DFT results

formula  case  theory  remark  bond dissociation energy (BDE) at 0 K [eV]
ReF₃ + F channel of gas-phase ReF₄ dissociation  -  CCSD(T)//ωB97X-D3(BJ)  not checked against measurements  4.61
gas-phase dissociation FeCpCl(CO) → FeCl(CO) + Cp  -  B2GP-PLYP-D3(BJ)//ωB97X-D3(BJ)  not checked against measurements; a ground state's spin is unsure; spin-contaminated  2.78
gas-phase TaCl₃(NH₂) fragmentation yielding TaCl₃ and NH₂  -  ωB97M-V//ωB97X-D3(BJ)  not checked against measurements; a ground state's spin is unsure; spin-contaminated  4.01
the gas-phase dissociation SiMe2(OMe) → SiMe(OMe) + CH3  -  r²SCAN-D4//ωB97X-D3(BJ)  not checked against measurements  2.29
gas-phase dissociation Ru(CO)3(py) → Ru(CO)3 + pyridine  py: pyridine  r²SCAN-D4//ωB97X-D3(BJ)  not checked against measurements  1.71
gas-phase Mg(SiH₃)₂ fragmentation yielding Mg(SiH₃) and SiH₃  -  ωB97M-V//ωB97X-D3(BJ)  not checked against measurements  2.56
gas-phase dissociation WCp(CO)(NO) → WCp(NO) + CO  -  B2GP-PLYP-D3(BJ)//ωB97X-D3(BJ)  not checked against measurements; the double hybrid and the other functionals disagree; a ground state's spin is unsure  3.29
gas-phase dissociation RhCp(C2Me2)(CO) → RhCp(C2Me2) + CO  C2Me2: 2-butyne  B2GP-PLYP-D3(BJ)//ωB97X-D3(BJ)  not checked against measurements  1.38